Formula, Space group, System, Theory, Remark, ω_max(Γ) [cm^-1]
half-Heusler ZrCoAs, -, (001)-plane biaxial strain: +1.2%, HSE06, without LO-TO splitting, 255
AgIn2, Fm-3m, on the lattice of CuIn2, BEEF-vdW, without LO-TO splitting, 154
orthorhombic platinum ditelluride (PtTe2), "Pnnm, No. 58", -, r2SCAN, without LO-TO splitting, 156
In4GaAs3Sb2, R3m, +1% biaxial strain in the (11-20) plane, PBEsol, without LO-TO splitting, 213
hexagonal BaPtCu4, "P-6m2, No. 187", -, HSE06, without LO-TO splitting, 207
trigonal Ta2Nb2CN, "P-3m1, No. 164", -, PBEsol, without LO-TO splitting, 662
tetragonal BaRh2GaAs, "I4mm, No. 107", (100)-plane biaxial strain: +1%, r2SCAN, without LO-TO splitting, 261
TaPd, P4/nmm, +0.8% uniaxial strain along [100], r2SCAN, without LO-TO splitting, 196
monoclinic W2SeS2Te, "Cm, No. 8", +0.5% [001] uniaxial strain, rVV10, without LO-TO splitting, 390
tetragonal Rb2TeCl4I2, "I4/m, No. 87", -, PBEsol, without LO-TO splitting, 258
hexagonal MgZrAg, "P63/mmc, No. 194", -, HSE06, without LO-TO splitting, 259
GeF4, I-43m, at 3 GPa, HSE06+D3, without LO-TO splitting, 764